DFT results

Task: estimate the r2SCAN meta-GGA result for ordered Na1.5Li1.5As (P2_1/m).
Answer: shear modulus 22 GPa and Young's modulus 54 GPa

Task: estimate the r²SCAN+rVV10 result for SnGe2Te3 (Cm).
Answer: shear modulus 26 GPa and Young's modulus 63 GPa

Task: estimate the r²SCAN+rVV10 result for Ba11SnSiAs8 (Iba2).
Answer: shear modulus 16 GPa and Young's modulus 40 GPa

Task: estimate the r2SCAN meta-GGA result for Li2MgNbO2F3 (Imm2).
Answer: shear modulus 68 GPa and Young's modulus 169 GPa

Q: What does r2SCAN meta-GGA give for ZnInVO4F2 (Pna2_1)?
A: The shear modulus is 42 GPa and the Young's modulus is 107 GPa.

Q: What does r2SCAN meta-GGA give for YSiHBrF3 (P2/m)?
A: The shear modulus is 9 GPa and the Young's modulus is 23 GPa.

Task: estimate the r2SCAN meta-GGA result for TaBeB (C2/m).
Answer: shear modulus 235 GPa and Young's modulus 538 GPa

Q: What does r²SCAN+rVV10 give for AgCdSbSe4 (I-4)?
A: The shear modulus is 15 GPa and the Young's modulus is 39 GPa.

Q: What does r2SCAN meta-GGA give for WFe2B2 (P4/mbm)?
A: The shear modulus is 167 GPa and the Young's modulus is 413 GPa.

Q: What does r2SCAN meta-GGA give for SrLuNiH5 (P2_1/m)?
A: The shear modulus is 38 GPa and the Young's modulus is 96 GPa.

Task: estimate the r²SCAN+U result for RbNiO2 (Pbca).
Answer: shear modulus 27 GPa and Young's modulus 72 GPa

Task: estimate the r²SCAN+rVV10 result for PtS2 (Fd-3m).
Answer: shear modulus 31 GPa and Young's modulus 79 GPa

Task: estimate the r2SCAN meta-GGA result for Zn4Ga2As3I5 (Pmm2).
Answer: shear modulus 19 GPa and Young's modulus 47 GPa

Task: estimate the r²SCAN+rVV10 result for Pt2ThSe4 (C2/m).
Answer: shear modulus 28 GPa and Young's modulus 74 GPa

Q: What does r2SCAN meta-GGA give for Mn4Co8AlSi3 (Pm-3m)?
A: The shear modulus is 130 GPa and the Young's modulus is 327 GPa.

Q: What does r²SCAN+rVV10 give for Cu2ZnGe5P8 (I-4m2)?
A: The shear modulus is 54 GPa and the Young's modulus is 136 GPa.

Q: What does r2SCAN meta-GGA give for CaZr(BO3)2 (R-3)?
A: The shear modulus is 59 GPa and the Young's modulus is 152 GPa.

Task: estimate the r²SCAN+rVV10 result for Mg11Zn(NO3)2(OH)14F8 (P1).
Answer: shear modulus 22 GPa and Young's modulus 57 GPa

Task: estimate the r2SCAN meta-GGA result for RbBaYWO6 (F-43m).
Answer: shear modulus 83 GPa and Young's modulus 209 GPa

Q: What does r²SCAN+U give for CsTlTi4V6O24 (P21)?
A: The shear modulus is 43 GPa and the Young's modulus is 108 GPa.

Task: estimate the r2SCAN meta-GGA result for NbSe (R-3m).
Answer: shear modulus 51 GPa and Young's modulus 131 GPa

Q: What does r²SCAN+rVV10 give for TeS2O8 (P-1)?
A: The shear modulus is 20 GPa and the Young's modulus is 46 GPa.

Q: What does r²SCAN+rVV10 give for Tl2Mg3Te4 (P-3m1)?
A: The shear modulus is 14 GPa and the Young's modulus is 35 GPa.

Q: What does r²SCAN+U give for Al2WO6 (P42/mnm)?
A: The shear modulus is 146 GPa and the Young's modulus is 364 GPa.

Q: What does r²SCAN+rVV10 give for glaserite-type Cs3NaMo2O8?
A: The shear modulus is 15 GPa and the Young's modulus is 38 GPa.

Q: What does r²SCAN+rVV10 give for BiInSe2 (R-3m)?
A: The shear modulus is 24 GPa and the Young's modulus is 60 GPa.

Q: What does r2SCAN meta-GGA give for Sc4SbSeBr4 (P-3m1)?
A: The shear modulus is 11 GPa and the Young's modulus is 29 GPa.

Q: What does r²SCAN+rVV10 give for Sn4AsP3 (P-3)?
A: The shear modulus is 20 GPa and the Young's modulus is 47 GPa.

Q: What does r2SCAN meta-GGA give for rutile TiO2 (P42/mnm)?
A: The shear modulus is 120 GPa and the Young's modulus is 307 GPa.
Experiment gives TiO2 (P42/mnm) a shear modulus of 110 GPa (rutile, 298 K) and a Young's modulus of 283 GPa (rutile, ceramic).

Q: What does r2SCAN meta-GGA give for Cs2Cr2Te3 (P-1)?
A: The shear modulus is 5 GPa and the Young's modulus is 12 GPa.

Task: estimate the r2SCAN meta-GGA result for BaGe (Cmcm).
Answer: shear modulus 20 GPa and Young's modulus 50 GPa

Q: What does r²SCAN+rVV10 give for Tl3VO4 (P6_3)?
A: The shear modulus is 11 GPa and the Young's modulus is 27 GPa.